Simulation summary

crystal & system & functional & remark & forward barrier [eV] \\
\hline
SiO2 layer on Si(001) & Si dangling bond (backed by three Si, a centre of the Pb family) near the interface, 0.9 Å into the Si from interface 1, total charge 0, reaction: Si• + H2 → Si-H + H & RPBE & one path at one site in one model; the released atom ends up bonded, not free; the same calculation in HSE06 missed its lab check & 0.38 \\